Computed values

With PBEsol, we obtain for an ultrathin sheet of ZnO an average distance from each atom to its closest neighbor of 2.045 Å, a z_max − z_min of the atomic positions of 2.279 Å, a unit cell dimension a of 2.891 Å and a mean bond length between the Zn site and its 3 nearest neighbours of 2.045 Å.
With vdW-DF-cx, we obtain for PbCdO2 (space group Pmma) (remark: doubtful: it relaxed to a cell whose proportions differ from the given one's by over 8%) a Debye temperature derived from elastic moduli of 226.8 K.